DFT results

Task: estimate the RPBE-D3//r²SCAN+rVV10 result for Si(OEt)4 adsorbed on Si(110), with one H on each top Si atom (molecularly adsorbed at 0.80 per nm²) (remark: not checked against measurements).
Answer: energy of adsorption, negative when adsorption is favorable -0.59 eV

Task: estimate the rev-vdW-DF2//r²SCAN+rVV10 result for pyridine adsorbed on amorphous HfO2 with 6.7 OH per nm² (coverage 0.84 per nm², intact) (remark: not checked against measurements; one small patch, and a learned potential made the glass).
Answer: energy of adsorption, negative when adsorption is favorable -1.19 eV

Q: What does r²SCAN+rVV10 give for NH on α-cristobalite SiO₂(101) with 4.9 single silanols per nm² (molecularly adsorbed at 0.61 per nm²) (remark: this method missed its lab check; at best metastable, as a reacted form is lower in r2SCAN+rVV10)?
A: The energy of adsorption, negative when adsorption is favorable is -0.36 eV.

Task: estimate the r²SCAN+rVV10 result for MgCp2 adsorbed on amorphous Al2O3 with 7.2 OH per nm² (molecularly adsorbed at 0.90 per nm²) (remark: not checked against measurements; partly dissociated, with a bond stretched by over 18%; one small patch, and a learned potential made the glass; the surface is metastable, as it has a lower form; a bond of the surface opens).
Answer: energy of adsorption, negative when adsorption is favorable -1.69 eV

Q: What does RPA+rSE@PBEsol//r²SCAN+rVV10 give for H2O adsorbed on amorphous Si3N4 with 4.3 F and 4.3 NH per nm² (coverage 0.86 per nm², intact) (remark: not checked against measurements; one small patch, and a learned potential made the glass; the surface is metastable, as it has a lower form; at best metastable, as a reacted form is lower in r2SCAN+rVV10)?
A: The energy of adsorption, negative when adsorption is favorable is -0.58 eV.